DFT results

derived from HSE06 and from a hydrogen-like model (on r2SCAN's band mass) predicts that the Be_B defect in AgBSe2 (I-42d) has a distance of the dopant's acceptor level from the nearer band edge of 0.06 eV.